Calculated properties

[RPBE] CaCoPt4AuSn in P4/mmm, (112) slab (remark: on (112), O next to Ca, H to Pt): DFT-RPBE H2O dissociation barrier starting from the gas-phase molecule = 0.13 eV, RPBE activation energy for H2O* dissociation = 0.69 eV, ETS for H2O dissociation in RPBE = 0.13 eV
[RPBE] Sc2AsP in R-3m, (10-14) surface (remark: on (10−14), O next to Sc, H to P and Sc): DFT-RPBE H2O dissociation barrier starting from the gas-phase molecule = 0.30 eV, RPBE activation energy for H2O* dissociation = 0.78 eV, ETS for H2O dissociation in RPBE = 0.30 eV
[RPBE] Sc2NiAs in Pmmn, (001) slab (remark: on the first side of (001), O next to Sc, H to As and Sc): DFT-RPBE H2O dissociation barrier starting from the gas-phase molecule = 0.47 eV, RPBE activation energy for H2O* dissociation = 0.86 eV, ETS for H2O dissociation in RPBE = 0.47 eV, RPBE energy of H2O fragments coadsorbed on neighboring sites = 0.24 eV
[RPBE] Mo3S3Br in R-3, (10-11) slab (remark: on (10−11), O next to Mo, H to S): DFT-RPBE H2O dissociation barrier starting from the gas-phase molecule = 0.53 eV, RPBE activation energy for H2O* dissociation = 1.04 eV, ETS for H2O dissociation in RPBE = 0.53 eV, RPBE energy of H2O fragments coadsorbed on neighboring sites = 0.43 eV
[RPBE] germanium monoarsenide in R3m, (0001) slab (remark: on the first side of (0001), O next to Ge, H to As): DFT-RPBE H2O dissociation barrier starting from the gas-phase molecule = 1.20 eV, ETS for H2O dissociation in RPBE = 1.20 eV, RPBE energy of H2O fragments coadsorbed on neighboring sites = 0.48 eV
[RPBE] AgMg8Cd7Te16 in Pm, (100) slab (remark: on the first side of (100), O next to Mg, H to Te): DFT-RPBE H2O dissociation barrier starting from the gas-phase molecule = 0.90 eV, RPBE activation energy for H2O* dissociation = 1.15 eV, ETS for H2O dissociation in RPBE = 0.90 eV, RPBE energy of H2O fragments coadsorbed on neighboring sites = 0.15 eV
[RPBE] Nb7Pd4Pt12Au4 in Cm, (001) slab (remark: on the Pd2Au side of (001), O next to Pd, H to Au and Pd): DFT-RPBE H2O dissociation barrier starting from the gas-phase molecule = 1.49 eV, ETS for H2O dissociation in RPBE = 1.49 eV
[RPBE] TaW2Pt in P4/nmm, (001) slab (remark: on (001), next to Pt): DFT-RPBE H2O dissociation barrier starting from the gas-phase molecule = 0.60 eV, RPBE activation energy for H2O* dissociation = 0.78 eV, ETS for H2O dissociation in RPBE = 0.60 eV, RPBE energy of H2O fragments coadsorbed on neighboring sites = -0.13 eV
[RPBE] Rh3Cd2P in P4_132, (110) slab (remark: on (110), next to Rh): DFT-RPBE H2O dissociation barrier starting from the gas-phase molecule = 0.53 eV, RPBE activation energy for H2O* dissociation = 0.81 eV, ETS for H2O dissociation in RPBE = 0.53 eV
[RPBE] iron monoboride in Cmcm, (111) slab (remark: on (111), O next to Fe, H to B and Fe): DFT-RPBE H2O dissociation barrier starting from the gas-phase molecule = 0.95 eV, ETS for H2O dissociation in RPBE = 0.95 eV, RPBE energy of H2O fragments coadsorbed on neighboring sites = 0.39 eV
[RPBE] Zr2Ge3 in Pmmn, (001) slab (remark: on (001), next to Ge): DFT-RPBE H2O dissociation barrier starting from the gas-phase molecule = 0.94 eV, ETS for H2O dissociation in RPBE = 0.94 eV, RPBE energy of H2O fragments coadsorbed on neighboring sites = 0.39 eV
[RPBE] TaNi2Cu in C2/m, (001) slab (remark: on (001), nearest to Cu): DFT-RPBE H2O dissociation barrier starting from the gas-phase molecule = 1.13 eV, ETS for H2O dissociation in RPBE = 1.13 eV, RPBE energy of H2O fragments coadsorbed on neighboring sites = 0.52 eV
[RPBE] Co18Ge17B in Cm, (010) surface (remark: on the Ge11B side of (010), with the saddle 0.30 eV below the gas): DFT-RPBE H2O dissociation barrier starting from the gas-phase molecule = 0.00 eV